[DD-PBE0 on HSE06 geometries] zinc-blende BN, sulfur substitutional on nitrogen neighboring a boron vacancy defect (S(N)–Vac(B)), charge +1, spin 1/2, about Cs symmetry, nucleus: B with 3 N at 1.53 to 1.55 Å and 1 S at 1.89 Å, 3.08 Å from the atom with the most spin (remark: may be spin-contaminated): isotropic ¹¹B hyperfine coupling constant = -21.4 MHz, b(¹¹B) (A∥ = a + 2b) = -4.79 MHz, e²qQ/h for ¹¹B = 1.11 MHz, Voronoi spin population of the atom = -0.056 electrons